Computed values

- Tm3Ir4Ge13 (thulium iridium germanide) in #223: DFT-r2SCAN thulium 5d occupation number per atom 2.2, occupied Tm 5d band centre relative to EF -3.82 eV, iridium 5d occupation number per atom 8.0, occupied Ir 5d band centre relative to EF -3.80 eV, germanium 4s occupation number per atom 1.4, occupied Ge 4s band centre relative to EF -8.75 eV
- Ca4PdPt intermetallic in #15: DFT-r2SCAN hyperbolic window width 0.00 eV, average imaginary part of the interband relative permittivity (800–2500 nm) 38
- Y2GaSn intermetallic in #11: DFT-r2SCAN C46 13.9 GPa
- Na2Lu3(TeO3)4I3 in #13: DFT-HSE06 calculated smallest direct gap 3.24 eV, calculated band gap including spin-orbit coupling 2.93 eV, calculated direct band gap with SOC 3.10 eV